Simulation summary

When the band of the O-H stretch of hydrogen-bonded OH bonded to Si (the higher in wavenumber of 2 such; one mode per cell) at the reacting site before the step O-H* + SiMe3(OEt) → O-SiMe2(OEt)* + CH4 on amorphous SiO2 surface model (OH coverage = 4.1 nm⁻²) (1.5 nm² cell) is calculated with r2SCAN+rVV10 (remark: not checked against measurements; one small patch, and a learned potential made the glass), the integrated IR absorption intensity per cell, polarised along the surface normal is 12 km/mol.